Computed values

PET-OMAD-S (machine-learned potential) run on CdSnP₂ chalcopyrite finished: orientation-averaged phonon thermal conductivity at 300 K = 17.59 W/(m K), κ_L perpendicular to c at 300 K = 17.66 W/(m K), lattice thermal conductivity in the c direction at 300 K = 17.47 W/(m K), mean κ_lat of the monoisotopic crystal at T = 300 K = 18.52 W/(m K); vs experiment: thermal conductivity 14 W/(m K) (chalcopyrite, 300 K)
WC run on KNaLiVSe₄ (I4̄, #82) finished: enthalpy of formation = -0.99 eV/atom
BEEF-vdW run on InSBr (Pmn2₁, #31) finished: cell volume per atom = 33.2 A^3/atom
DFT-PBEsol run on ε-Bi₂O₃, (100) plane strained biaxially by +3% (remark: without LO-TO splitting) finished: highest Γ-point phonon frequency = 577 cm-1
HSE06+D3 run on ScClIBr (C2, #5) finished: maximum zone-centre vibrational frequency of the computational cell = 320.5 cm-1, ScClI₂–ScClBr₂ mixing energy (C2/m endmembers as reference) = 3.709 meV per atom
DFT-PBEsol run on Ag₃SeF (R3, #146) finished: θ_D from elastic constants = 169.5 K
CHGNet 0.3.0 (machine-learned potential) run on La₂FeZnO₆ (R3̄, #148), under 5 GPa pressure finished: lowest zone-center optical phonon frequency (negative if imaginary) = 22.74 cm-1
r2SCAN+D3(BJ)-ATM+SOC run on TiPdAuIn (F-43m) finished: cell volume per atom = 17.0 A^3/atom
DFT-HSE06 run on In₂Al₂SbAs₃ (P4̄m2, #115), -0.75% uniaxial deformation along [001] finished: mean ε_trans = 0.252 %
PET-MAD-S 1.6 (machine-learned potential) run on Sr₂Ca₂Bi₂S (I4/mmm, #139) finished: cell volume per atom = 34.4 A^3/atom
DFT-HSE06 run on Hf₂Co (I4/mcm, #140) finished: electronic density of states near the Fermi level (within about 0.2 eV) = 0.710 states/eV per atom, G_H = 29.31 GPa, VRH Young's modulus = 82.19 GPa, elastic stiffness coefficient c11 = 191.5 GPa, elastic stiffness coefficient c12 = 183.0 GPa, elastic stiffness coefficient c13 = 64.42 GPa
M06-SX run on SnAs (P63/mmc), on the lattice of AlAs finished: calculated band gap = 0.00 eV
PET-OMAD-S (machine-learned potential) run on Mg₄TiSiO₈ (F4̄3m, #216) finished: transverse elastic wave velocity in the polycrystal = 5.194 km/s, θ_D from elastic constants = 797.4 K
SevenNet-0 (machine-learned potential) run on ZrInSeS (R3m) finished: enthalpy of formation = -1.08 eV/atom
DFT-r2SCAN run on GaGe (Cm, #8) finished: enthalpy of formation = 0.13 eV/atom
PET-OMat-S (machine-learned potential) run on Ba₂Co₂RhAuB₄ (C222, #21) finished: cell volume per atom = 16.9 A^3/atom
DFT-r2SCAN run on Ti₂Al₅Ag (Amm2, #38) finished: density ρ = 4.441 g cm⁻³, mean distance to the closest neighbouring atom = 2.750 Å, lattice parameter a = 4.670 Å, cell length b = 5.674 Å, c lattice constant = 9.553 Å, mean interatomic distance between silver and its 12 nearest neighbouring atoms = 2.821 Å
DFT (LDA) run on Mg₄SSe₂Te (Pmm2, #25) (remark: without LO-TO splitting) finished: highest Γ-point phonon frequency = 345 cm-1
DFT-HSE06 run on CoGe2 (Fm-3m) finished: cell volume per atom = 14.4 A^3/atom
Tersoff (force field) run on Ge5Si3 (R3m), +2.4% uniaxial strain along [11-20], other dimensions held (remark: without LO-TO splitting) finished: highest Γ-point phonon frequency = 428 cm-1
MACE-MPA-0 (machine-learned potential) run on In₃WTe₂ (I4/mmm, #139) finished: cell volume per atom = 29.3 A^3/atom
DFT-HSE06 run on Li6YLuAs4 (C2/m), +2% biaxial strain in the (100) plane finished: maximum distance from As to its first-shell neighbors = 3.032 Å, lattice strain Δd/d_0 of the (100) planes = -0.671 %
DFT-r2SCAN run on BaCu2SiS3Se (P1) finished: conduction-band effective mass = 0.47 mₑ
DFT (LDA) run on CaAg2 (Imma) finished: electronic density of states near the Fermi level (within about 0.2 eV) = 0.363 states/eV per atom
TPSS run on Cs₂MoF₅ (P4/mmm, #123) (remark: not the ground state) finished: magnetic moment per atom = 0.38 μ_B/atom
DFT-r2SCAN run on InGaAl4P2Bi4 (Cm) finished: avg. NN distance at the Bi site (4 neighbors) = 2.756 Å
HISS+SOC run on La₃Y₂Ta₂O₁₂ (Cm, #8) (remark: doubtful: a missing or small moment may come from starting with too little spin, or none) finished: calculated band gap = 0.00 eV
DFT-r2SCAN run on HfZrLi2 (P4mm) finished: density ρ = 5.450 g cm⁻³, mean distance to the closest neighbouring atom = 2.987 Å, lattice parameter a = 3.131 Å, c lattice constant = 8.812 Å, avg. NN distance at the Li site (14 neighbors) = 3.295 Å
PET-MAD-S 1.6 (machine-learned potential) run on FrTl₂NbSeS₃ (Cm, #8) finished: enthalpy of formation = -1.02 eV/atom
DFT (LDA) run on TeAsBr (P3m1, #156) finished: calculated band gap = 0.79 eV
MACE-MPA-0 (machine-learned potential) run on Mo₇Ge (Pm3̄, #200) finished: G_H = 76.53 GPa, VRH Young's modulus = 209.8 GPa, elastic stiffness coefficient c11 = 421.6 GPa, elastic stiffness coefficient c12 = 194.3 GPa, elastic stiffness coefficient c44 = 58.45 GPa, VRH Poisson's ratio = 0.370
rVV10 run on PoSe2 (C2/m) finished: cell volume per atom = 29.8 A^3/atom